Calculated properties

- bare TiN(100), reaction Mo(NMe2)4 → Mo(NMe2)3* + NMe2* (Mo(NMe2)4 = tetrakis(dimethylamido)molybdenum), 1.16 nm² cell: r2SCAN+rVV10 (remark: a structure isn't fully relaxed; crowded by its periodic images) Bader charge of the reacting Ti atom at the transition state 1.90 e, Bader charge of the reacting Mo atom at the transition state 1.33 e, Bader charge of the reacting N atom at the transition state -1.19 e